Calculated properties

With r²SCAN+rVV10, we obtain for tricarbonyl(cycloheptatriene)molybdenum adsorbed on amorphous HfO₂ with 6.7 OH/nm² (1.19 nm² cell) (remark: not checked against measurements; one patch of a glass that a learned potential made) a molecular adsorption energy (negative if bound) of -1.22 eV.